[DFT (r2SCAN)] TiV3Ru2Si4 (Amm2, No. 38): average bond length from V to its 15 closest atoms = 2.850 Å